Computed values

When an In atom (bonded to 5 O; 3.89 Å from the defect) at an O vacancy (charge 0; the missing O was bonded to 3 In; nearest metals In at 1.5 Å, In at 1.9 Å, In at 2.9 Å, In at 3.5 Å and In at 3.7 Å) in amorphous In-Ga-Zn oxide (In:Ga:Zn = 4:1:1) is calculated with HSE06 on r²SCAN geometries (remark: such values missed their lab check, which had only other elements; a learned potential made the glass; the structure isn't a minimum in HSE06), the ¹¹⁵In nuclear quadrupole coupling constant (C_Q) is -269 MHz. We ran LAK on LaNiBN (space group P4/nmm, tetragonal) (after r2SCAN structural relaxation) and found that its G/A (ballistic) across (001) is 0.457 ×10¹⁵ S/m², its G/A (ballistic) across (100) is 0.664 ×10¹⁵ S/m², its G/A (ballistic) across (110) is 0.675 ×10¹⁵ S/m², its G/A (ballistic) across (101) is 0.632 ×10¹⁵ S/m² and its G/A (ballistic) across (111) is 0.650 ×10¹⁵ S/m². We ran r²SCAN-D4//ωB97X-D3(BJ) on the gas-phase reaction of Co(CO)3 with NH3 giving the oxidative-addition product CoH(NH2)(CO)3 (remark: the same calculation in ωB97M-V missed its lab check on transition metals' reaction enthalpies; a species has a lower, rearranged form) and found that its enthalpy of reaction at 298 K is 15.0 kJ mol⁻¹. We ran HSE06 on tetragonal P42/nmc ZrO2 co-doped with Al on 12.5% of cation sites and F on 6.25% of anion sites (σ = 0, single SQS configuration, Zr28Al4O60F4) (remark: the same calculation in r2SCAN+rVV10 missed its lab check; the tetragonal cell is distorted, and is tetragonal only on average) and found that its mean static dielectric constant at fixed strain is 38.6, its smallest principal value of εr^S (static) is 18.5, its intermediate principal value of the clamped static dielectric tensor is 40.3 and its greatest principal value of the static relative permittivity tensor at zero strain change is 57.1. We ran r²SCAN+rVV10 on rescaled rev-vdW-DF2 geometries on substitutional B at the Al site 4.1 Å below the Al/Co-terminated CoAl(110) surface (remark: the same calculation in rev-vdW-DF2 missed its lab check on pure metals; the slab may have a lower magnetic state) and found that its reaction energy of B-for-Al substitution by BH3 gas, with 3/2 H2(g) and solid Al as by-products is 1.08 eV. When a wurtzite AlN (0001) film sandwiched between short-circuited SrO-terminated SrNbO3(001) electrodes (8 cation planes thick, cubic perovskite SrNbO3 strained to fit the film, abrupt single-domain model, planes counted from the interface that the polarization points away from) is calculated with r²SCAN+rVV10 (remark: not checked against measurements; the electrode is strained by up to 5.7%; an electrode reconstructed), the mean Bader charge per cation in cation plane 1 is 2.38 e, the mean Bader charge per cation in cation plane 2 is 2.40 e, the mean Bader charge per cation in cation plane 3 is 2.40 e, the mean Bader charge per cation in cation plane 4 is 2.40 e, the mean Bader charge per cation in cation plane 5 is 2.40 e and the mean Bader charge per cation in cation plane 6 is 2.40 e. When a Ga dangling bond (two As and one O neighbours) near the interface of Al2O3 on Ga-terminated GaAs(001) (0.8 Å into the GaAs from interface 1, the upper cation-terminated (001) face of GaAs against Al2O3, total charge -1, reaction: Ga-H + H in a bond of the channel → bare Ga + H2) is calculated with r2SCAN (remark: one path at one site in one model; the H2 is bound to the site; an end point may not be fully relaxed; the path dips below its start; only H's modes are counted; not checked against measurements), the ZPE correction to the forward barrier (H) is 0.011 eV, the ΔE_ZPE‡ (forward, D) is 0.008 eV, the zero-point shift of the backward barrier, protium is -0.012 eV, the ΔZPE of the reverse barrier with deuterium is -0.009 eV, the change in reaction energy due to zero-point energy, for hydrogen is 0.023 eV and the ZPE correction to the reaction energy (D) is 0.016 eV. We ran transition-state theory with Eckart tunneling on ωB97M-V//ωB97X-D3(BJ) on the gas-phase reaction Ti(N(CH3)2)4 + cyclo[NHSiH2NHSiH2] → Ti(cyclo[NSiH2NHSiH2])(N(CH3)2)3 + HN(CH3)2 (second reactant: a molecular model of a silazane ring of two Si; surface modeled: silicon nitride) (remark: not checked against measurements; a structure keeps a stray imaginary mode) and found that its log10 of the bimolecular rate constant in cm³/(molecule·s) at 100 °C (high-pressure limit) is -20.8, its log10 of the bimolecular rate constant in cm³/(molecule·s) at 200 °C (high-pressure limit) is -19.8, its log10 of the bimolecular rate constant in cm³/(molecule·s) at 300 °C (high-pressure limit) is -19.1 and its log10 of the bimolecular rate constant in cm³/(molecule·s) at 400 °C (high-pressure limit) is -18.6. When Si at the Σ5 (210)[001] symmetric tilt grain boundary in bcc Mo (1.13 solute atoms per nm²) is calculated with r2SCAN (remark: this method missed its lab check), the segregation energy at the most favorable segregation site, referenced to the lowest-energy bulk Mo site (negative means segregation is favorable) is -1.40 eV. We ran r²SCAN on r²SCAN+rVV10 geometries on an O atom (in a molecule with no bond to the surface; bonded to C; accepting an H bond from N) of intact adsorbed HCOOH on NH2/NH-terminated β-Si3N4(0001) with 6.0 NH2 nm⁻² and 6.0 NH nm⁻² (θ = 0.67 nm⁻²) and found that its ground-state QTAIM charge of O is -1.22 e, its Bader charge of O with the core hole (hole charge included) is -0.68 e and its number of electrons gained by the adsorbate on core-hole formation from Bader analysis, which overestimates the charge transfer is 0.11. We ran HSE06 at r²SCAN's lattice on Ga on Hf's site next to interstitial H in HfZrO4 (space group Pc) (polar orthorhombic phase, Hf and Zr in alternate (001) planes, charge 0, C1 symmetry) and found that its bond length r(H–O) in the defect centre is 0.973 angstrom and its H···O distance from the defect H atom to the nearest acceptor it points toward is 1.879 angstrom. When near-interfacial V_O in an amorphous HfO2/InGaZn4O7 bilayer, both layers amorphous (1.8 Å into the amorphous HfO2 from interface 2, total charge +2, reaction: H in the O vacancy + H on a nearby anion → the vacancy + H2) is calculated with r²SCAN + harmonic transition-state theory (remark: one path at one site in one model; only H's modes are counted; no tunnelling; not checked against measurements), the forward H/D kinetic isotope effect at 125 °C is 3.0 and the forward H/D kinetic isotope effect at 400 °C is 2.2. We ran transition-state theory on rev-vdW-DF2//r²SCAN+rVV10 on the reaction Ru(tmm)(CO)3 → Ru(tmm)(CO)2* + CO (Ru(tmm)(CO)3 = tricarbonyl(trimethylenemethane)ruthenium) at a full inhibitor layer of tris(dimethylamino)(methyl)silane (bound by SiMe(NMe2)3 + H* → SiC5H15N2* + C2H7N; 1.4 per nm²) on a-SiO2 (4.1 OH/nm²) (A = 1.45 nm², P = 10 Pa) (remark: not checked against measurements; one patch of a glass that a learned potential made; the slab has a lower form; with estimated vibrations) and found that its log10(r_net / s⁻¹) per site at 150 °C, competing reactions neglected is -19.0, its log10(r_net / s⁻¹) per site at 250 °C, competing reactions neglected is -15.7 and its log10(r_net / s⁻¹) per site at 350 °C, competing reactions neglected is -13.5. When the Lu + H dissociation channel of the isolated LuH molecule is calculated with ωB97M-V//ωB97X-D3(BJ) (remark: not checked against measurements; includes a large, rough spin-orbit shift; an atom's spin-orbit lowering may be too small), the dissociation energy at 0 K is 3.14 eV. We ran r2SCAN on La2Ru3Ge5 (space group Ibam, orthorhombic) (r2SCAN-relaxed structure, c < a < b) and found that its G/A (ballistic) across (001) is 0.119 ×10¹⁵ S/m², its G/A (ballistic) across (100) is 0.0928 ×10¹⁵ S/m², its G/A (ballistic) across (010) is 0.0671 ×10¹⁵ S/m², its G/A (ballistic) across (110) is 0.0872 ×10¹⁵ S/m², its G/A (ballistic) across (101) is 0.118 ×10¹⁵ S/m² and its G/A (ballistic) across (011) is 0.112 ×10¹⁵ S/m². We ran HSE06 on hydrogen interstitial (H_i) in a-In-Ga-Zn-O with In:Ga:Zn = 2:3:1 (N = 174 atoms, sample 1) (remark: a learned potential made the glass; not checked against measurements; the RPA puts such levels lower in energy) and found that its (+1/-1) CTL below the CBM (minimum-energy site for each charge, hydridic H only at -1) is -0.87 eV and its Ec − E(+1/-1), lowest-energy site for each charge state is -0.66 eV.